Computed values

Crystal, System, Method, d(O–Zr) of the new bond in the product [angstrom]
m-ZrO2(-111) hydroxylated with 4.5 bridging OH nm⁻², "reaction C4H9S* + H2O → BuSH + OH* at a full inhibitor layer of butanethiol (bound by BuSH + OH* → C4H9S* + H2O; 3.0 per nm²), surface cell area 1.33 nm²", r2SCAN+rVV10, 2.35